Calculations on Th(i)[0] in ThRhSi3 (space group I4mm, #107) (25-atom supercell) with r²SCAN yield a maximum host-atom displacement of 1.639 angstrom.